- monoclinic copper pyrovanadate (C2/c): r2SCAN mean spins with what they induce (Cu) 0.80 μB